Br3 Cs1 Pb1 (I4/mcm) (-0.8% biaxial strain in the (110) plane) was studied in GGA-PBEsol, where its calculated energy band gap equals 1.6 eV.
Nb2 O5 (C2/m) was studied in HSE12s, where its calculated energy band gap equals 4.2 eV. In the lab, Nb2 O5 (phase not stated) shows a band gap of 3.4 eV (n-type).
Within HSE, RbKSb2S4 (C2) (+1.6% biaxial strain in the (001) plane, other dimensions held) is found to have a calculated energy band gap of 2.5 eV.
Ge5 Si1 (Imm2) was studied in rev-vdW-DF2, where its calculated energy band gap equals 0.0 eV.